Simulation summary

crystal, system, method, remark, calculated mean energy of the Bi p level in the gap (above the valence band edge) [eV], calculated bottom of the Bi p level in the gap (above the valence band edge) [eV], calculated top of the Bi p level in the gap (above the valence band edge) [eV], occupancy f of the Bi-p gap level [%], share on Bi of the Bi p level in the gap [%]
"7.6×10²⁰ cm⁻³ Bi-doped SiC (polytype 3C, F-43m, C-site dopant fraction 1.56%)", "neutral dopants in a periodic supercell, undoped r2SCAN lattice parameters, without SOC", HSE06 on r2SCAN geometries, not checked against measurements; the valence band edge is ill-defined, 0.47, 0.39, 0.59, 100, 27
"heavily bismuth-doped 3C-SiC (F-43m, doping concentration 1.5×10²¹ cm⁻³, 3.12% C-site substitution)", "neutral dopants in a periodic supercell, undoped r2SCAN lattice parameters, without SOC", TASK on r2SCAN geometries, not checked against measurements; the valence band edge is ill-defined, 0.30, -0.15, 0.62, 100, 29
"heavily bismuth-doped 3C-SiC (F-43m, doping concentration 3.0×10²¹ cm⁻³, 6.25% C-site substitution)", "neutral dopants in a periodic supercell, undoped r2SCAN lattice parameters, without SOC", LAK on r2SCAN geometries, not checked against measurements; the valence band edge is ill-defined, 0.34, -0.18, 0.83, 100, 32